Computed values

According to r2SCAN+rVV10, the reaction MoO2Cl2 → MoO2Cl* + Cl* at a full inhibitor layer of acetylacetone (enol) (bound by Hacac → C5H7O2* + ½ H2; 3.3 per nm²) on bare Mo(110) (1.54 nm² cell) (remark: an unconfirmed saddle) has a reacting Mo-Cl distance at the transition state (shorter of two) of 2.43 Å and a reacting Mo-Cl distance at the transition state (longer of two) of 3.57 Å.